DFT results

Task: estimate the AM05 result for tetragonal ClLaO (-3% biaxial strain parallel to (001)).
Answer: strain energy 15.31 meV atom⁻¹ and average in-plane stress (σ_xx + σ_yy)/2 (tensile > 0) -4.394 GPa

Q: What does PBEsol give for ordered NaTa₀.₅Nb₀.₅O₃ [Amm2, orthorhombic] (remark: doubtful)?
A: The m_h* (harmonic average over directions) is 4.514 m0.

Task: estimate the PW91 result for InAlP2 [P-4m2] (-0.8% biaxial strain in the (001) plane) (remark: without LO-TO splitting).
Answer: top zone-centre optical mode 412 cm^-1

Task: estimate the PBEsol result for Ba₃S₅Sn [I4/mcm, tetragonal] (+2% biaxial strain parallel to (001)).
Answer: m_h* (harmonic average over directions) 0.718 m0, strain energy 3.328 meV atom⁻¹ and average in-plane stress (σ_xx + σ_yy)/2 (tensile > 0) 0.965 GPa

Q: What does rev-vdW-DF2 give for 1T-Se₂Ti (+1.6% biaxial strain parallel to (0001))?
A: The lattice strain perpendicular to the (0001) planes is -0.875 %.

Task: estimate the PBE result for NiPtS2 [P-3m1] (on the lattice of PdPtS2).
Answer: density of electronic states g(E) within roughly 0.2 eV on either side of the Fermi level 0.618 states/eV per atom and average v_F 3.144 10⁵ m/s

Task: estimate the MACE-MPA-0 (machine-learned potential) result for In2GaAlS6 [R3].
Answer: elastic stiffness c44 11.46 GPa, VRH Poisson's ratio 0.390, polycrystalline longitudinal sound velocity 4.710 km/s, polycrystalline shear wave velocity 1.998 km/s and Debye characteristic temperature from elastic data 246.4 K

Q: What does PET-OMat-S (machine-learned potential) give for Fe₃GeOS₄ [P-6m2, hexagonal]?
A: The G_VRH is 14.70 GPa, the Young's modulus (Voigt–Reuss–Hill average) is 41.36 GPa, the elastic stiffness c11 is 88.03 GPa, the elastic stiffness c12 is 67.22 GPa, the elastic stiffness c13 is 43.39 GPa and the elastic stiffness c33 is 198.4 GPa.